Calculated properties

formula & space group & method & theoretical Eg [eV] \\
\hline
Co3GeAl2 & P4/mmm & HSEsol & 0.00 \\
MoVTe4 & P-6m2 & r²SCAN0 & 1.16 \\
AlGe2Sb & I-42d & QSGW & 0.90 \\
SrZnCl4 & I41/a & HSE06 hybrid DFT & 5.89 \\